Formula  Space group  Method  Result
tetragonal Ti₄NbCo₅ intermetallic  P4/mmm  r2SCAN meta-GGA  incompressibility 166 GPa
hexagonal Mn₂AlC (manganese aluminum carbide)  P6₃/mmc  r2SCAN meta-GGA  V/N 11.3 A^3/atom
rhombohedral Bi₆WO₁₂ (bismuth tungsten oxide)  R3̄  r2SCAN+rVV10  magnetic moment 0.00 Bohr magnetons per atom
monoclinic ordered SrSe₀.₂₅S₀.₇₅  C2/m  r2SCAN meta-GGA  calculated E_g^dir 3.17 eV